Relaxed structures from a DFT study of a free-standing (101) film of 6 cation layers cut from tetragonal (P42/nmc) ZrO2; indexed on a 3.6 × 3.6 × 5.2 Å cell, bare, doped with 2 Sc for Zr and 1 O vacancy per 45 Å² cell

They can include metastable forms, forms that only their symmetry keeps from distorting, and reference structures, such as a clean host or a free molecule. Many lattices were held, and may come from another functional. Learned potentials proposed many of the starting structures, and made any amorphous part.

A film (47 O, 2 Sc and 22 Zr atoms), relaxed in r2SCAN+rVV10:
71
Lattice="7.1895 0 0 3.5947 6.3247 0 0 0 30.5" pbc="T T F"
O 3.587 0.268 7.019
O 7.202 0.271 7.024
O 5.435 3.763 7.228
O 9.032 3.769 7.226
Zr 3.631 4.714 7.842
Zr 7.228 4.716 7.844
Zr 1.874 1.449 7.959
Zr 5.471 1.464 7.962
O 3.651 2.339 8.529
O 7.246 2.345 8.527
O 5.419 5.9 8.782
O 9.009 5.909 8.774
O 3.623 4.496 9.928
O 7.226 4.496 9.932
O 1.849 1.713 10.184
O 5.446 1.714 10.185
Zr 3.646 2.609 10.779
Zr 7.243 2.609 10.783
Zr 5.439 5.735 10.839
Zr 9.034 5.736 10.832
O 3.641 0.288 11.412
O 7.237 0.284 11.413
O 5.428 3.843 11.684
O 9.027 3.841 11.681
O 3.633 2.413 12.873
O 7.236 2.412 12.873
O 5.439 5.988 13.18
O 9.031 5.985 13.167
Zr 3.645 0.539 13.752
Zr 7.231 0.535 13.76
Zr 5.434 3.689 13.77
Zr 9.032 3.683 13.758
O 3.633 4.54 14.354
O 7.238 4.535 14.362
O 5.437 1.808 14.637
O 1.84 1.812 14.656
O 3.678 0.357 15.819
O 7.201 0.359 15.827
O 5.434 3.941 16.111
O 9.029 3.948 16.156
Zr 5.432 1.634 16.702
Zr 1.837 1.691 16.725
Zr 3.643 4.805 16.733
Zr 7.225 4.812 16.708
O 3.653 2.485 17.324
O 7.209 2.5 17.336
O 5.44 6.092 17.516
O 9.038 6.119 17.659
O 3.729 4.639 18.789
O 7.174 4.671 18.792
O 1.824 1.857 19.067
O 5.441 1.89 19.293
Zr 5.426 5.912 19.544
Zr 7.267 2.798 19.747
Zr 3.593 2.763 19.812
Zr 8.99 5.978 19.756
O 3.521 0.438 20.401
O 9.039 4.02 20.418
O 7.336 0.393 20.462
O 5.447 4.185 20.707
O 3.559 2.651 21.83
O 7.328 2.657 21.78
O 8.993 6.035 21.914
Sc 9.009 4.07 22.44
Sc 3.718 0.701 22.639
Zr 7.141 0.703 22.636
Zr 5.454 3.751 22.715
O 1.818 0.949 23.189
O 3.779 4.911 23.163
O 7.087 4.853 23.191
O 5.513 1.799 23.481

A film (47 O, 2 Sc and 22 Zr atoms), relaxed in r2SCAN+rVV10:
71
Lattice="7.1895 0 0 3.5947 6.3247 0 0 0 30.5" pbc="T T F"
O 3.537 0.212 7.02
O 7.127 0.211 7.018
O 5.386 3.708 7.228
O 8.98 3.708 7.228
Zr 3.579 4.66 7.843
Zr 7.174 4.659 7.844
Zr 1.834 1.402 7.961
Zr 5.429 1.399 7.961
O 3.604 2.284 8.529
O 7.2 2.284 8.529
O 5.36 5.849 8.778
O 8.955 5.847 8.78
O 3.574 4.439 9.93
O 7.166 4.438 9.93
O 1.804 1.656 10.187
O 5.398 1.657 10.185
Zr 3.601 2.552 10.78
Zr 7.196 2.551 10.783
Zr 5.391 5.679 10.835
Zr 8.986 5.677 10.837
O 3.594 0.229 11.414
O 7.187 0.228 11.414
O 5.378 3.783 11.682
O 8.973 3.784 11.685
O 3.589 2.354 12.874
O 7.175 2.352 12.874
O 5.39 5.925 13.168
O 8.983 5.927 13.181
Zr 3.588 0.479 13.753
Zr 7.19 0.476 13.761
Zr 5.387 3.623 13.758
Zr 8.985 3.629 13.771
O 3.597 4.479 14.356
O 7.18 4.474 14.363
O 1.789 1.747 14.637
O 5.383 1.751 14.657
O 3.551 0.295 15.82
O 7.215 0.298 15.828
O 8.984 3.879 16.112
O 5.389 3.884 16.157
Zr 1.797 1.571 16.702
Zr 5.391 1.628 16.728
Zr 3.586 4.743 16.733
Zr 7.193 4.749 16.708
O 3.575 2.422 17.326
O 7.208 2.437 17.336
O 8.977 6.027 17.517
O 5.379 6.055 17.658
O 3.503 4.576 18.791
O 7.242 4.605 18.792
O 5.404 1.792 19.067
O 1.787 1.824 19.293
Zr 8.99 5.847 19.544
Zr 7.151 2.733 19.749
Zr 3.635 2.698 19.811
Zr 5.424 5.911 19.757
O 3.706 0.372 20.4
O 5.379 3.954 20.419
O 7.081 0.328 20.462
O 8.969 4.119 20.705
O 3.668 2.585 21.828
O 7.09 2.591 21.781
O 5.424 5.969 21.914
Sc 5.408 4.005 22.442
Sc 3.509 0.635 22.638
Zr 7.276 0.636 22.637
Zr 8.963 3.685 22.714
O 5.409 0.883 23.188
O 3.449 4.844 23.162
O 7.33 4.787 23.191
O 1.716 1.733 23.482

A film (47 O, 2 Sc and 22 Zr atoms), relaxed in r2SCAN+rVV10:
71
Lattice="7.1895 0 0 3.5947 6.3247 0 0 0 30.5" pbc="T T F"
O 3.595 0.203 7.022
O 7.207 0.206 7.027
O 5.425 3.697 7.23
O 9.022 3.705 7.225
Zr 3.622 4.648 7.844
Zr 7.22 4.65 7.845
Zr 1.852 1.379 7.96
Zr 5.449 1.399 7.966
O 3.634 2.275 8.529
O 7.234 2.279 8.529
O 5.416 5.834 8.784
O 9.008 5.841 8.777
O 3.62 4.43 9.931
O 7.219 4.431 9.933
O 1.837 1.643 10.188
O 5.434 1.65 10.182
Zr 3.633 2.543 10.78
Zr 7.232 2.544 10.781
Zr 5.429 5.669 10.843
Zr 9.023 5.666 10.834
O 3.635 0.221 11.415
O 7.222 0.219 11.416
O 5.423 3.771 11.682
O 9.021 3.774 11.683
O 3.63 2.347 12.875
O 7.228 2.347 12.874
O 5.429 5.92 13.166
O 9.023 5.911 13.182
Zr 3.631 0.471 13.756
Zr 7.224 0.471 13.756
Zr 5.427 3.607 13.76
Zr 9.022 3.621 13.771
O 3.64 4.468 14.362
O 7.215 4.468 14.364
O 1.834 1.731 14.637
O 5.432 1.742 14.65
O 3.628 0.291 15.823
O 7.235 0.289 15.823
O 9.024 3.87 16.097
O 5.428 3.853 16.154
Zr 1.834 1.566 16.695
Zr 5.428 1.605 16.742
Zr 3.629 4.731 16.706
Zr 7.227 4.732 16.706
O 3.599 2.424 17.334
O 7.259 2.424 17.332
O 9.025 5.984 17.528
O 5.433 6.036 17.601
O 3.635 4.592 18.793
O 7.228 4.591 18.793
O 5.43 1.78 19.037
O 1.835 1.738 19.292
Zr 9.025 5.797 19.551
Zr 5.429 5.832 19.691
Zr 3.66 2.688 19.789
Zr 7.2 2.688 19.789
O 5.43 3.892 20.436
O 3.781 0.326 20.457
O 7.079 0.325 20.458
O 9.026 4.04 20.626
O 3.698 2.557 21.818
O 7.164 2.557 21.818
O 5.431 5.945 21.82
Sc 5.43 3.986 22.439
Zr 3.535 0.573 22.642
Zr 7.326 0.573 22.642
Sc 9.025 3.624 22.645
O 3.517 4.848 23.118
O 7.345 4.848 23.117
O 5.431 0.906 23.231
O 1.836 1.561 23.478

A film (47 O, 2 Sc and 22 Zr atoms), relaxed in r2SCAN+rVV10:
71
Lattice="7.1895 0 0 3.5947 6.3247 0 0 0 30.4" pbc="T T F"
O 3.625 0.264 7.019
O 7.215 0.264 7.021
O 5.412 3.76 7.221
O 9.006 3.761 7.219
Zr 3.616 4.707 7.839
Zr 7.212 4.708 7.837
Zr 1.811 1.448 7.956
Zr 5.406 1.447 7.958
O 3.611 2.336 8.521
O 7.208 2.337 8.524
O 5.416 5.896 8.773
O 9.01 5.895 8.776
O 3.618 4.488 9.927
O 7.211 4.49 9.926
O 1.815 1.704 10.179
O 5.409 1.707 10.177
Zr 3.612 2.6 10.778
Zr 7.208 2.602 10.772
Zr 5.412 5.726 10.831
Zr 9.003 5.722 10.834
O 3.615 0.278 11.41
O 7.207 0.279 11.407
O 5.413 3.83 11.677
O 9.005 3.831 11.682
O 3.618 2.405 12.87
O 7.202 2.404 12.87
O 5.408 5.972 13.159
O 9.008 5.975 13.175
Zr 7.212 0.531 13.736
Zr 3.609 0.525 13.758
Zr 5.413 3.669 13.754
Zr 9.006 3.675 13.775
O 7.203 4.528 14.347
O 3.622 4.528 14.37
O 1.821 1.793 14.63
O 5.398 1.795 14.651
O 3.556 0.339 15.825
O 7.246 0.37 15.807
O 9.006 3.909 16.109
O 5.415 3.913 16.158
Zr 1.81 1.591 16.702
Zr 5.429 1.68 16.726
Zr 3.613 4.815 16.69
Zr 7.219 4.791 16.734
O 3.594 2.443 17.369
O 7.234 2.478 17.366
O 9.026 6.079 17.468
O 5.363 6.076 17.646
O 3.449 4.597 18.751
O 7.327 4.678 18.784
O 5.401 1.78 19.067
O 1.835 1.826 19.352
Zr 9.015 5.883 19.501
Zr 3.647 2.754 19.654
Sc 7.172 2.787 19.653
Sc 5.452 6.002 19.695
O 5.389 4.009 20.371
O 7.061 0.3 20.546
O 3.787 0.348 20.556
O 9.044 4.151 20.743
O 3.786 2.629 21.837
O 7.057 2.642 21.849
O 5.432 5.948 21.964
Zr 5.428 3.964 22.336
Zr 7.285 0.661 22.543
Zr 3.56 0.652 22.581
Zr 9.012 3.711 22.653
O 3.488 4.84 23.18
O 7.365 4.854 23.19
O 5.426 0.893 23.284
O 1.836 1.721 23.381

A film (47 O, 2 Sc and 22 Zr atoms), relaxed in r2SCAN+rVV10:
71
Lattice="7.1895 0 0 3.5947 6.3247 0 0 0 30.3" pbc="T T F"
O 3.665 0.223 7
O 7.261 0.223 6.999
O 5.445 3.717 7.202
O 9.04 3.72 7.201
Zr 3.651 4.667 7.818
Zr 7.247 4.667 7.818
Zr 1.835 1.405 7.939
Zr 5.43 1.409 7.939
O 3.641 2.295 8.504
O 7.238 2.295 8.504
O 5.453 5.854 8.755
O 9.047 5.854 8.754
O 3.653 4.448 9.907
O 7.247 4.448 9.907
O 1.846 1.662 10.161
O 5.441 1.663 10.158
Zr 3.644 2.561 10.756
Zr 7.238 2.56 10.756
Zr 5.444 5.68 10.814
Zr 9.039 5.68 10.811
O 3.648 0.236 11.389
O 7.239 0.237 11.39
O 5.447 3.787 11.659
O 9.042 3.788 11.659
O 3.655 2.364 12.849
O 7.235 2.364 12.848
O 5.443 5.926 13.137
O 9.038 5.928 13.149
Zr 3.643 0.485 13.718
Zr 7.243 0.485 13.717
Zr 5.443 3.623 13.746
Zr 9.038 3.637 13.75
O 3.651 4.484 14.341
O 7.236 4.484 14.341
O 1.849 1.744 14.592
O 5.445 1.747 14.628
O 3.605 0.313 15.787
O 7.283 0.312 15.787
O 5.443 3.864 16.147
O 9.038 3.85 16.089
Zr 1.848 1.544 16.649
Zr 5.443 1.596 16.711
Zr 3.633 4.766 16.696
Zr 7.253 4.767 16.696
O 3.612 2.392 17.358
O 7.275 2.392 17.358
O 9.039 6.022 17.461
O 5.444 6.042 17.607
O 3.551 4.572 18.75
O 7.338 4.571 18.75
O 5.444 1.809 19.018
O 1.849 1.789 19.312
Sc 9.039 5.803 19.481
Zr 3.683 2.723 19.625
Zr 7.205 2.723 19.626
Sc 5.443 5.94 19.646
O 5.444 3.958 20.369
O 3.797 0.331 20.475
O 7.091 0.332 20.476
O 9.039 4.049 20.69
O 3.819 2.602 21.808
O 7.069 2.603 21.808
O 5.444 5.897 21.914
Zr 5.443 3.94 22.343
Zr 3.589 0.605 22.478
Zr 7.299 0.606 22.478
Zr 9.039 3.666 22.609
O 3.516 4.798 23.145
O 7.372 4.798 23.145
O 5.444 0.829 23.216
O 1.849 1.679 23.301

A film (47 O, 2 Sc and 22 Zr atoms), relaxed in r2SCAN+rVV10:
71
Lattice="7.1895 0 0 3.5947 6.3247 0 0 0 30.6" pbc="T T F"
O 6.668 6.057 6.981
O 7.167 0.298 7.092
O 9.168 3.577 7.206
O 5.386 3.514 7.601
Zr 1.92 1.13 7.878
Zr 7.397 4.441 7.952
Zr 3.589 4.667 7.991
Zr 5.707 1.473 8.192
O 8.975 5.777 8.698
O 3.647 1.704 8.772
O 7.483 2.344 8.752
O 4.969 5.942 9.139
O 3.16 4.054 9.91
O 7.173 4.583 9.996
O 5.674 1.497 10.292
O 1.836 1.606 10.925
Zr 3.811 2.376 10.935
Zr 9.098 5.592 10.857
Zr 7.311 2.694 11.022
Zr 5.616 5.787 11.121
O 5.399 3.766 11.643
O 3.88 0.304 11.673
O 3.626 5.993 11.785
O 8.556 4.014 12.091
O 6.737 2.048 12.91
O 3.583 2.575 12.989
O 5.656 5.824 13.301
Zr 5.488 3.596 13.832
Zr 7.407 0.384 13.929
O 9.009 5.946 13.906
Zr 3.689 0.685 14.034
Zr 9.192 3.801 14.105
O 1.793 1.782 14.632
O 3.859 4.631 14.669
O 7.208 4 14.765
O 4.932 2.032 15.097
O 3.133 0.058 15.917
O 7.163 0.596 15.966
O 9.235 3.833 16.294
Zr 1.869 1.607 16.816
O 5.402 3.957 16.897
Zr 7.388 4.703 16.956
Zr 3.689 5.038 16.985
Zr 5.58 1.833 17.1
O 8.969 6.12 17.582
O 7.432 2.624 17.654
O 3.58 2.017 17.796
O 1.324 0.046 18.057
O 3.178 4.436 18.899
O 7.209 4.897 18.996
O 5.581 1.836 19.298
Zr 9.024 5.944 19.708
Zr 3.717 2.706 19.905
O 1.817 1.928 19.971
Sc 7.258 3.004 19.97
Sc 5.504 6.151 20.004
O 5.304 4.099 20.586
O 7.022 0.204 20.84
O 3.854 0.512 20.79
O 8.799 4.338 21.039
O 3.742 2.739 22.105
O 6.965 2.702 22.095
O 5.453 6.038 22.194
Zr 5.375 4.055 22.574
Zr 7.249 0.718 22.78
Zr 3.542 0.759 22.841
Zr 8.948 3.81 22.916
O 3.459 4.93 23.421
O 7.309 4.922 23.482
O 5.395 0.958 23.551
O 1.791 1.805 23.619

A film (47 O, 2 Sc and 22 Zr atoms), relaxed in r2SCAN+rVV10:
71
Lattice="7.1895 0 0 3.5947 6.3247 0 0 0 30.5" pbc="T T F"
O 7.168 1.111 7.007
O 3.575 0.495 7.315
O 5.498 3.785 7.272
O 8.838 3.788 7.279
Zr 5.482 1.621 8.04
Zr 3.576 4.585 7.964
Zr 7.166 4.895 7.972
Zr 1.669 1.618 8.054
O 3.574 2.687 8.582
O 5.067 5.92 8.638
O 9.269 5.92 8.636
O 7.169 2.647 9.022
O 7.166 5.239 10.058
O 3.573 4.618 10.169
O 2.026 1.47 10.259
O 5.123 1.469 10.257
Zr 5.276 5.726 10.849
Zr 9.061 5.722 10.815
Zr 3.58 2.678 10.872
Zr 7.153 2.511 11.088
O 7.154 0.476 11.391
O 5.51 3.72 11.602
O 8.833 3.725 11.606
O 3.566 2.216 12.784
O 5.545 6.132 12.849
O 8.785 6.059 12.855
O 7.21 2.37 13.141
Sc 7.115 0.386 13.753
Sc 5.412 3.528 13.843
Zr 8.935 3.584 13.845
Zr 3.57 0.464 13.965
O 3.563 4.551 14.083
O 7.177 4.6 14.393
O 5.279 1.642 14.7
O 1.972 1.755 14.743
O 7.247 0.274 15.816
O 3.57 0.271 16.021
O 5.353 3.863 16.08
O 8.991 3.925 16.073
Zr 5.368 1.539 16.747
Zr 7.152 4.669 16.729
Zr 1.786 1.505 16.788
Zr 3.59 4.764 16.761
O 7.177 2.439 17.312
O 3.581 2.452 17.353
O 9.059 5.995 17.644
O 5.344 5.949 17.659
O 3.591 4.559 18.849
O 7.206 4.563 18.819
O 1.782 1.781 19.084
O 5.387 1.79 19.105
Zr 3.585 2.663 19.664
Zr 7.181 2.671 19.686
Zr 8.976 5.788 19.728
Zr 5.375 5.783 19.751
O 3.579 0.36 20.328
O 7.179 0.363 20.339
O 5.416 3.901 20.585
O 8.984 3.895 20.582
O 3.615 2.499 21.728
O 7.203 2.488 21.741
O 5.379 6.053 21.994
O 8.971 6.051 21.985
Zr 3.563 0.631 22.552
Zr 7.151 0.606 22.553
Zr 5.4 3.681 22.675
Zr 8.99 3.683 22.67
O 3.592 4.634 23.288
O 7.187 4.623 23.292
O 1.849 1.805 23.492
O 5.419 1.798 23.493

A film (47 O, 2 Sc and 22 Zr atoms), relaxed in r2SCAN+rVV10:
71
Lattice="7.1895 0 0 3.5947 6.3247 0 0 0 30.5" pbc="T T F"
O 7.189 1.088 7.006
O 3.592 0.478 7.309
O 5.52 3.77 7.263
O 8.856 3.77 7.262
Zr 1.694 1.602 8.042
Zr 5.497 1.604 8.043
Zr 3.593 4.566 7.951
Zr 7.189 4.874 7.959
O 3.593 2.676 8.571
O 5.089 5.9 8.629
O 9.285 5.9 8.629
O 7.189 2.627 9.011
O 7.188 5.203 10.051
O 2.063 1.45 10.247
O 5.126 1.452 10.246
O 3.593 4.605 10.159
Zr 5.291 5.711 10.807
Zr 9.085 5.711 10.807
Zr 3.593 2.669 10.899
Zr 7.187 2.544 11.073
O 7.188 0.479 11.371
O 5.522 3.717 11.593
O 8.854 3.716 11.592
O 3.595 2.186 12.81
O 5.536 6.115 12.841
O 8.84 6.113 12.841
O 7.188 2.357 13.12
Zr 7.189 0.375 13.784
Sc 5.426 3.509 13.845
Sc 8.949 3.511 13.846
Zr 3.594 0.422 13.973
O 3.593 4.566 14.056
O 7.186 4.597 14.396
O 1.856 1.593 14.71
O 5.332 1.591 14.711
O 7.191 0.202 15.837
O 3.594 0.251 16.032
O 5.362 3.807 16.083
O 9.012 3.81 16.082
Zr 7.186 4.614 16.687
Zr 1.802 1.472 16.774
Zr 5.38 1.474 16.775
Zr 3.592 4.665 16.786
O 7.186 2.376 17.316
O 3.59 2.404 17.362
O 5.327 5.91 17.645
O 9.055 5.913 17.646
O 7.195 4.506 18.806
O 3.598 4.493 18.86
O 1.79 1.723 19.096
O 5.389 1.726 19.097
Zr 3.588 2.595 19.683
Zr 7.184 2.62 19.679
Zr 5.377 5.725 19.733
Zr 8.976 5.724 19.732
O 3.583 0.299 20.329
O 7.177 0.301 20.335
O 5.415 3.838 20.584
O 8.984 3.836 20.584
O 3.612 2.433 21.738
O 7.206 2.431 21.737
O 5.378 5.991 21.989
O 8.97 5.989 21.988
Zr 7.153 0.551 22.55
Zr 3.559 0.553 22.555
Zr 5.399 3.618 22.674
Zr 8.99 3.619 22.674
O 3.592 4.568 23.289
O 7.187 4.568 23.293
O 1.837 1.74 23.494
O 5.43 1.739 23.493

A film (47 O, 2 Sc and 22 Zr atoms), relaxed in r2SCAN+rVV10:
71
Lattice="7.1895 0 0 3.5947 6.3247 0 0 0 30.5" pbc="T T F"
O 7.176 1.088 7.01
O 3.571 0.489 7.313
O 5.502 3.786 7.258
O 8.842 3.783 7.274
Zr 1.693 1.599 8.043
Zr 5.479 1.607 8.033
Zr 3.579 4.584 7.966
Zr 7.167 4.875 7.968
O 3.584 2.688 8.576
O 5.075 5.908 8.643
O 9.267 5.915 8.638
O 7.167 2.649 8.993
O 7.17 5.214 10.065
O 2.038 1.469 10.245
O 3.572 4.617 10.184
O 5.118 1.468 10.253
Zr 9.063 5.726 10.826
Zr 3.58 2.675 10.904
Zr 5.279 5.725 10.852
Zr 7.151 2.542 11.035
O 7.164 0.498 11.364
O 5.508 3.715 11.596
O 8.827 3.724 11.601
O 3.539 2.219 12.814
O 5.495 6.108 12.869
O 8.853 6.062 12.871
O 7.201 2.368 13.086
Zr 7.161 0.393 13.775
Sc 5.432 3.52 13.842
Zr 8.942 3.545 13.839
Sc 3.584 0.459 13.946
O 3.571 4.549 14.043
O 7.197 4.552 14.393
O 5.376 1.613 14.686
O 1.824 1.677 14.711
O 7.228 0.192 15.816
O 3.573 0.275 16
O 5.35 3.84 16.065
O 9.02 3.872 16.056
Zr 5.364 1.499 16.729
Zr 7.169 4.671 16.671
Zr 1.806 1.473 16.771
Zr 3.599 4.689 16.808
O 3.587 2.437 17.347
O 7.182 2.389 17.289
O 5.335 5.919 17.649
O 9.061 5.949 17.633
O 7.208 4.528 18.791
O 3.594 4.519 18.867
O 1.79 1.747 19.077
O 5.383 1.749 19.093
Zr 3.588 2.613 19.678
Zr 7.181 2.643 19.656
Zr 5.373 5.748 19.74
Zr 8.973 5.752 19.72
O 3.577 0.321 20.323
O 7.177 0.328 20.326
O 5.42 3.862 20.574
O 8.986 3.859 20.576
O 3.622 2.453 21.732
O 7.206 2.459 21.721
O 5.375 6.012 21.984
O 8.969 6.018 21.977
Zr 3.552 0.571 22.549
Zr 7.145 0.589 22.542
Zr 5.4 3.642 22.665
Zr 8.992 3.647 22.661
O 3.592 4.587 23.279
O 7.188 4.597 23.283
O 1.839 1.765 23.481
O 5.446 1.765 23.49

A film (47 O, 2 Sc and 22 Zr atoms), relaxed in r2SCAN+rVV10:
71
Lattice="7.1895 0 0 3.5947 6.3247 0 0 0 30.7" pbc="T T F"
O 9.106 4.112 7.012
O 3.729 0.706 7.197
O 5.355 3.598 7.34
O 7.173 0.522 7.354
Zr 5.413 1.614 7.944
Zr 3.567 4.756 7.989
Zr 1.87 1.385 8.104
Zr 7.368 4.685 8.054
O 7.521 2.758 8.694
O 5.61 5.79 8.668
O 3.385 2.69 8.813
O 8.905 5.744 8.914
O 5.561 1.679 9.991
O 3.735 4.901 10.115
O 1.673 1.38 10.279
O 7.125 4.638 10.34
Zr 3.622 2.581 10.833
Zr 7.218 2.607 10.935
Zr 5.46 5.7 10.947
Zr 9.068 5.754 10.99
O 3.756 0.598 11.495
O 9.17 3.672 11.514
O 5.25 3.533 11.646
O 7.021 0.546 11.902
O 7.229 3.062 13.109
O 5.666 5.616 13.063
O 3.54 2.493 13.154
O 8.704 5.561 13.247
Zr 3.58 0.517 13.746
Zr 5.307 3.51 13.762
Zr 9.081 3.579 13.833
Sc 7.134 0.341 13.978
O 3.702 4.648 14.401
O 1.628 1.545 14.587
O 5.445 1.511 14.553
O 6.904 6.193 15.635
O 8.845 4.09 15.824
O 5.656 3.723 15.923
O 7.106 0.235 16.12
Sc 3.704 4.499 16.565
Zr 1.859 1.226 16.659
Zr 5.564 1.583 16.724
O 3.588 2.323 16.673
Zr 7.246 4.649 16.95
O 7.432 2.456 17.373
O 5.415 5.718 17.686
O 8.534 6.2 17.771
O 3.136 4.244 18.575
O 5.403 2.287 18.844
O 2.068 1.647 18.993
O 7.172 4.495 19.096
Zr 7.395 2.46 19.568
Zr 9.114 5.558 19.65
O 7.22 0.338 19.754
Zr 3.694 2.693 19.809
Zr 5.602 5.901 19.751
O 3.875 0.462 20.376
O 8.959 3.665 20.689
O 4.934 4.218 20.767
O 6.73 2.311 21.531
O 1.84 0.253 21.895
O 9.273 5.916 21.919
O 3.575 2.496 21.989
Zr 3.903 0.472 22.472
Zr 5.375 3.594 22.686
Zr 9.188 3.827 22.724
Zr 7.298 0.8 22.804
O 7.168 4.755 23.062
O 3.772 4.706 23.47
O 5.362 1.635 23.588
O 8.437 2.216 23.688
